{"formula": "CaVSiO5", "sg": "P21/c", "xc": "r2SCANh", "calculated smallest direct band-gap energy Eg,dir [eV]": 2.03, "calculated density [g/cc]": 3.68, "energy above the convex hull of competing phases [meV atom⁻¹]": -7}